Calculated properties

compound; case; theory; remark; stable charge with the Fermi level at the VBM of GaAs [e]; stable charge with the Fermi level at the CBM of GaAs [e]
As DB (backed by 2 Ga) near the Al2O3/GaAs(001) interface (As-terminated GaAs); 0.7 Å deep in GaAs, interface 1, top As-terminated GaAs(001)/Al2O3 interface; TASK; "one site in one model; shallow levels aren't counted"; 1; -1
a Ga dangling bond (backed by three As) with added H near the interface of HfO2 on GaAs(110); 0.9 Å into the GaAs from interface 1, the upper (110) face of GaAs against HfO2; TASK; "one site in one model; shallow levels aren't counted; a lower structure may be missing"; 0.00; -2